First-principles data

Crystal	Symmetry	Case	Method	Remark	ε(+1/0) − E_VBM in the bulk [eV]	ε(0/-1) − E_VBM in the bulk [eV]
cubic silicon (Si)	Fd3̄m, No. 227	substitutional Ni on the Si site at a perfect 60° dislocation, Burgers vector 1/2⟨110⟩, line along ⟨110⟩, glide plane (111), core structure: glide set, with a 5/7 ring and its core atoms paired along the line, one defect per 15.4 Å of line	DFT (r2SCAN)	not checked against measurements	0.09	0.42